DFT results

| crystal | symmetry | case | theory | result |
|---|---|---|---|---|
| MoP | P-6m2 | (11-20) surface, 9.7 Å film | DFT-PBE | density of states within about 0.2 eV of the Fermi energy 0.904 states/eV per atom |
| PtIrSi$_{2}$(0 0 1) slab | P2$_{1}$/m | 18.1 Å film | DFT-PBEsol | density of states within about 0.2 eV of the Fermi energy 0.230 states/eV per atom |
| dhcp lanthanum metal(0001) slab | - | 9.1 Å film | DFT-PBE | density of states within about 0.2 eV of the Fermi energy 2.078 states/eV per atom |
| NbN | - | (10-10) film, about 10 Å thick, with Ta for the outermost Nb | DFT (LDA) | density of states within about 0.2 eV of the Fermi energy 0.472 states/eV per atom |
| PbMg(1 1 0) slab | P4/mmm | 13.1 Å film | DFT-PBE | density of states within about 0.2 eV of the Fermi energy 0.476 states/eV per atom |
| MoHfSi(1 0 0) slab | Pnma | 10.4 Å film | DFT-r2SCAN | density of states within about 0.2 eV of the Fermi energy 0.585 states/eV per atom |
| Co2Ni2Cu | - | (001) film, about 12 Å thick (on the ordered crystal's own axes), with Ir for the outermost Co | DFT-PBE | density of states within about 0.2 eV of the Fermi energy 1.300 states/eV per atom; DOS spin polarization near E$_{F}$ -42.25 %; maximum atom-resolved spin moment 1.663 μ_B |
| B1 indium monoarsenide(0 0 1) slab | - | 11.3 Å film | PBEsol+SOC | density of states within about 0.2 eV of the Fermi energy 0.493 states/eV per atom |
| IrTiO$_{4}$(0 1 0) slab | Cmmm | 9.8 Å film | DFT-PBE | density of states within about 0.2 eV of the Fermi energy 0.529 states/eV per atom |
| MoTiTe$_{4}$ | Pmn2$_{1}$ | two-dimensional (2D) nanosheet, 1 layer | r2SCAN+rVV10 | density of states within about 0.2 eV of the Fermi energy 0.723 states/eV per atom |
| beta-FeB | Pnma | (001) surface, 4.0 Å film | DFT-PBEsol | density of states within about 0.2 eV of the Fermi energy 0.401 states/eV per atom; DOS spin polarization near E$_{F}$ -33.81 %; maximum atom-resolved spin moment 2.297 μ_B |
| PdNi3 | Pmmm | (110) surface, 4.1 Å film | WC | density of states within about 0.2 eV of the Fermi energy 1.919 states/eV per atom; DOS spin polarization near E$_{F}$ -79.07 %; maximum atom-resolved spin moment 0.779 μ_B |